WMoS4 in P-3m1 was studied in r2SCAN and r2SCAN+rVV10, where its maximum polar-mode LO frequency ω_LO equals 472 cm⁻¹. Within r2SCAN and HSE06, SrGeRuO6 in P-31c is found to have a maximum polar-mode LO frequency ω_LO of 720 cm⁻¹. Within r²SCAN, Ba2CrN3 in P-1 is found to have a maximum polar-mode LO frequency ω_LO of 865 cm⁻¹. CaCoF4 in I4_1/a was studied in r2SCAN+U and HSE06, where its maximum polar-mode LO frequency ω_LO equals 524 cm⁻¹. Within r²SCAN, TaMnRuSn in F-43m is found to have a maximum polar-mode LO frequency ω_LO of 298 cm⁻¹. AlSe in P63/mmc was studied in r2SCAN and r2SCAN+rVV10, where its maximum polar-mode LO frequency ω_LO equals 349 cm⁻¹. Y2MoSiO8 in I-4 was studied in r²SCAN, where its maximum polar-mode LO frequency ω_LO equals 943 cm⁻¹. Within r2SCAN and PBEsol+U, Ca2MgMnSe4 in P2/m is found to have a maximum polar-mode LO frequency ω_LO of 285 cm⁻¹.